Q: What does r²SCAN on r²SCAN+rVV10 geometries give for a surface Ni atom (bonded to 6 Al and 4 Ni, and to C of the adsorbate; 0.1 Å below the adsorbate-free surface's top heavy atom; one of 2 alike) beside reacted ZnMe2 (split into CH3Zn (on Al and Ni) and CH3 (on Al and Ni)) on bare NiAl (110) substrate (θ = 1.08 nm⁻²) (remark: other products may be lower)?
A: The ground-state Bader charge of Ni is -1.29 e and the Bader charge on core-ionised Ni, counting the hole's positive charge is -0.52 e.